OCCHCO on Rh(100) by rev-vdW-DF2 -> shortest bond from adsorbate C to surface Rh 1.98 Å, shortest bond from adsorbate O to surface Rh 2.17 Å, longest O-C bond length within the adsorbate 1.34 Å, longest C-C bond length within the adsorbate 1.48 Å, C-H bond length within the adsorbate 1.10 Å